Computed values

When the band of the umbrella of CH3 bonded to Si (one mode per cell) at the reacting site after the step SiH3CH3(g) → SiH2CH3* + H* (at the two atoms of one dimer (bare Ge and bare Ge)) on H/Si(001)-(2×1) (fully covered apart from the reacting sites) (2.4 nm² cell) is calculated with r2SCAN+rVV10 (remark: the product may have lower forms), the band position (harmonic approximation) is 1261 cm⁻¹ and the harmonic frequency ω of the deuterated analog (D for H) is 990 cm⁻¹.
We ran rev-vdW-DF2 on the band of the umbrella of CH3 bonded to N (3 modes per cell) at the reacting site after the step O-H* + Hf(NEtMe)4 → O-Hf(NEtMe)3* + HNEtMe on α-cristobalite SiO2(101) with a single-silanol density of 4.9 nm⁻² (1.6 nm² cell) (remark: such values missed their lab check in r2SCAN+rVV10; the product may have lower forms) and found that its ω_harm (intensity-weighted mean) is 1397 cm⁻¹.
We ran r2SCAN+rVV10 on the band of the C-C stretch of CH bonded to two C and Hf (mixed with the bend of CH bonded to two C and Hf; C-C stretch of CH3 bonded to C; the 3rd highest in wavenumber of 3 such; one mode per cell) at the reacting site after the step N-H* + Hf(MeCp)2Me(OMe) → N-Hf(MeCp)2(OMe)* + CH4 on (0001)-oriented β-Si3N4 with 6.0 NH2 and 6.0 NH surface species per nm² (1.5 nm² cell) (remark: such values missed their lab check in r2SCAN+rVV10; the product may have lower forms) and found that its band position (harmonic approximation) is 1267 cm⁻¹ and its harmonic frequency ω of the deuterated analog (D for H) is 1220 cm⁻¹.
When a hydrogen interstitial defect complexed with vanadium at the silicon position in 4H-SiC (4H polytype, charge +1, C1 but nearly Cs symmetry, local vibrational mode: the highest of 2, mainly a stretch of C-H) is calculated with PBEsol at r2SCAN's lattice (remark: rough, as the stretch pulls hard on its neighbours), the harmonic wavenumber ν̃ is 2838 cm⁻¹.
When a hydrogen interstitial defect complexed with a hydrogen interstitial defect in 2H-WS2 (2H polytype, at the measured lattice, charge 0, C2h symmetry, local vibrational mode: the 3rd highest of 5, mainly a rattling of the whole H2 molecule) is calculated with hybrid DFT (HSE06), the harmonic wavenumber ν̃ is 664 cm⁻¹.
We ran r2SCAN+rVV10 on the band of the scissor of OH2 bonded to Al (the higher in wavenumber of 2 such; one mode per cell) on AlN(0001) surface with 75% of the surface Al sites terminated by OH and 25% by H2O (1.0 nm² cell) (remark: the slab has an unscreened polarization field; noisy force constants) and found that its band position (harmonic approximation) is 1604 cm⁻¹ and its harmonic frequency ω of the deuterated analog (D for H) is 1164 cm⁻¹.
We ran rev-vdW-DF2 on the band of the O-H stretch of weakly hydrogen-bonded OH bonded to two Al (one mode per cell) at the reacting site before the step O-HfCl3* + H2O → O-HfCl2(OH)* + HCl (earlier: HfCl4 binds at O-H and loses Cl as HCl) on hydroxylated α-Al2O3(0001) surface with 15.3 bridging OH groups per nm² (1.4 nm² cell) (remark: such values missed their lab check in r2SCAN+rVV10) and found that its band position (harmonic approximation) is 3587 cm⁻¹.
When C on O's site in monoclinic HfO2 (space group P21/c) (charge +4, at a 3-fold site of O, C1 symmetry, local vibrational mode: the 3rd highest of 3) is calculated with DFT (r2SCAN) (remark: its lab check passed, but had no case like this; may lie within the host's longitudinal optical band), the harmonic wavenumber ν̃ is 858 cm⁻¹ and the harmonic vibrational wavenumber after ¹²C → ¹³C isotopic substitution of the defect's C is 854 cm⁻¹.
When a nitrogen interstitial defect in monoclinic ZrO2 (charge +2, C1 symmetry, local vibrational mode: the highest of 2) is calculated with DFT (r2SCAN) (remark: its lab check passed, but had no case like this), the harmonic wavenumber ν̃ is 1102 cm⁻¹ and the harmonic frequency ω with nitrogen-15 substituted for the defect's nitrogen-14 atom is 1079 cm⁻¹.
We ran ωB97X-D3(BJ) on gaseous Hf(O)H⁺ (triplet, rearranged, cation of: hydridooxohafnium) and found that its mode 1 harmonic frequency (4 modes sorted low to high) is 411 cm⁻¹, its mode 2 harmonic frequency (4 modes sorted low to high) is 417 cm⁻¹, its mode 3 harmonic frequency (4 modes sorted low to high) is 816 cm⁻¹ and its mode 4 harmonic frequency (4 modes sorted low to high) is 3906 cm⁻¹.
When gaseous Zn(NH2)⁺ (singlet, cation of: amidozinc) is calculated with ωB97X-D3(BJ), the mode 1 harmonic frequency (6 modes sorted low to high) is 607 cm⁻¹, the mode 2 harmonic frequency (6 modes sorted low to high) is 761 cm⁻¹, the mode 3 harmonic frequency (6 modes sorted low to high) is 899 cm⁻¹, the mode 4 harmonic frequency (6 modes sorted low to high) is 1547 cm⁻¹, the mode 5 harmonic frequency (6 modes sorted low to high) is 3478 cm⁻¹ and the mode 6 harmonic frequency (6 modes sorted low to high) is 3571 cm⁻¹.
When the band of the N-H stretch of NH bonded to two Si (2 modes per cell) on amorphous Si2N2O with 1.7 NH2, 3.4 OH and 3.4 NH per nm² (1.2 nm² cell) is calculated with r2SCAN+rVV10 (remark: such values missed their lab check in r2SCAN+rVV10; one small patch, and a learned potential made the glass), the ω_harm (intensity-weighted mean) is 3515 cm⁻¹, the anharmonic vibrational frequency in the Morse approximation is 3358 cm⁻¹ and the harmonic frequency ω of the deuterated analog (D for H) is 2568 cm⁻¹.
We ran PBEsol at r2SCAN's lattice on carbon at the oxygen position complexed with beryllium at the gallium position in β-Ga2O3 (space group C2/m, No. 12) (charge +3, at a 6-fold site of Ga and a 4-fold site of O, C1 but nearly Cs symmetry, local vibrational mode: the highest of 3, an asymmetric O-C-O stretch) (remark: its lab check passed, but had no case like this) and found that its harmonic wavenumber ν̃ is 1371 cm⁻¹.
When the band of the bend of GeH bonded to three Ge (4 modes per cell) at the reacting site after the step SiH4(g) → SiH3* + H* (at two bonded surface atoms (bare Ge and bare Ge)) on Ge(110) covered with hydrogen except at the reacting site (1.4 nm² cell) is calculated with r2SCAN+rVV10 (remark: the product may have lower forms), the ω_harm (intensity-weighted mean) is 576 cm⁻¹ and the harmonic frequency ω of the deuterated analog (D for H) is 413 cm⁻¹.
When Mg on Ga's site next to interstitial H in wurtzite GaN (space group P63mc) (charge 0, Cs symmetry, local vibrational mode: the 2nd highest of 4, a bend or wag of H across its bond to N) is calculated with RPBE at r2SCAN's lattice, the harmonic wavenumber ν̃ is 1005 cm⁻¹.
When Al on Ga's site next to a vacancy of Zn in InGaZnO4 (space group P2/m) (Ga and Zn ordered in rows, charge -2, C1 symmetry, local vibrational mode: the only one found about its light atoms, mainly a stretch of O-Al) is calculated with RPBE at r2SCAN's lattice (remark: its lab check passed, but had no case like this), the harmonic wavenumber ν̃ is 770 cm⁻¹.